DFT results

LaPd₂Ge₂ [I4/mmm] by DFT-r2SCAN → u_rms,∥c(La, 298 K) 0.089 Å, rms thermal displacement of La atoms normal to the c axis at 298 K 0.082 Å, u_rms,∥c(Pd, 298 K) 0.095 Å, rms thermal displacement of Pd atoms normal to the c axis at 298 K 0.120 Å, u_rms,∥c(Ge, 298 K) 0.092 Å, rms thermal displacement of Ge atoms normal to the c axis at 298 K 0.100 Å
Ba2(C3O3N3)(OCN) [P-1] by DFT-r2SCAN → rms displacement u_rms of Ba along [100] at T = 298 K 0.103 Å, rms displacement of Ba along the b axis at 298 K 0.097 Å, u_rms,∥c(Ba, 298 K) 0.122 Å, rms displacement u_rms of C along [100] at T = 298 K 0.098 Å, rms displacement of C along the b axis at 298 K 0.097 Å, u_rms,∥c(C, 298 K) 0.118 Å
MnGeO₄ [Cmmm] by r2SCAN+U → rms displacement u_rms of Mn along [100] at T = 298 K 0.050 Å, rms displacement of Mn along the b axis at 298 K 0.048 Å, u_rms,∥c(Mn, 298 K) 0.045 Å, rms displacement u_rms of Ge along [100] at T = 298 K 0.053 Å, rms displacement of Ge along the b axis at 298 K 0.053 Å, u_rms,∥c(Ge, 298 K) 0.044 Å
Ca₂GaSbO₆ [P2₁/c] by DFT-r2SCAN → rms displacement u_rms of Sb along [100] at T = 298 K 0.052 Å, rms displacement of Sb along the b axis at 298 K 0.051 Å, u_rms,∥c(Sb, 298 K) 0.051 Å, rms displacement u_rms of O along [100] at T = 298 K 0.076 Å, rms displacement of O along the b axis at 298 K 0.078 Å, u_rms,∥c(O, 298 K) 0.077 Å
RbTaCl₆ [C2/c] by r2SCAN+rVV10 → rms displacement u_rms of Rb along [100] at T = 298 K 0.184 Å, rms displacement of Rb along the b axis at 298 K 0.198 Å, u_rms,∥c(Rb, 298 K) 0.182 Å, rms displacement u_rms of Ta along [100] at T = 298 K 0.124 Å, rms displacement of Ta along the b axis at 298 K 0.132 Å, u_rms,∥c(Ta, 298 K) 0.121 Å
Mn₅Ge₃ [P6₃/mcm] by DFT-r2SCAN → u_rms,∥c(Mn, 298 K) 0.085 Å, rms thermal displacement of Mn atoms normal to the c axis at 298 K 0.080 Å, u_rms,∥c(Ge, 298 K) 0.084 Å, rms thermal displacement of Ge atoms normal to the c axis at 298 K 0.069 Å
β-NaBH₄ [P4₂/nmc] by DFT-r2SCAN → u_rms,∥c(Na, 298 K) 0.148 Å, rms thermal displacement of Na atoms normal to the c axis at 298 K 0.182 Å, u_rms,∥c(B, 298 K) 0.145 Å, rms thermal displacement of B atoms normal to the c axis at 298 K 0.149 Å, u_rms,∥c(H, 298 K) 0.217 Å, rms thermal displacement of H atoms normal to the c axis at 298 K 0.227 Å
BaSr₂S₃ [Immm] by r2SCAN+rVV10 → rms displacement u_rms of S along [100] at T = 298 K 0.097 Å, rms displacement of S along the b axis at 298 K 0.099 Å, u_rms,∥c(S, 298 K) 0.097 Å